DFT results

Compound & Space group & Theory & Volume [Å³/atom] \\
\hline
K₂PtO₄ & I4/mmm, no. 139 & r2SCAN & 19.2 \\
MnAl₃₀GeO₄₈ & P1, no. 1 & r2SCAN & 8.4 \\